NaO3P [Pnma] / r²SCAN / energy separation between the two highest valence bands: 0.00 eV
C18H15CrNO3 [P-1] / r²SCAN+rVV10 / conduction-band effective mass at 11° from the c axis: 3.6 m0 / m_e* at 8° from b: 8.3 m0 / electron effective mass at 2° from the normal to the bc plane: 42 m0